WC predicts that Ga4As3F3 (Cm, No. 8) has an electron effective mass m* of 0.07 mₑ.

MS2 predicts that WMg3O6 (R3, No. 146) has an electron effective mass m* of 2.21 mₑ.